DFT results

Task: estimate the HSE06 result for a pair made of substitutional lanthanum on the hafnium site and substitutional tantalum on the hafnium site in monoclinic hafnium(IV) oxide (charge +1, spin 1/2, about C1 symmetry, nucleus: Hf with 7 O at 2.02 to 2.23 Å, 3.12 Å from the atom with the most spin).
Answer: ∫(ρ↑ − ρ↓) dV over the atom's Voronoi cell -0.004 electrons and d-orbital spin population in the atom's PAW sphere -0.004 electrons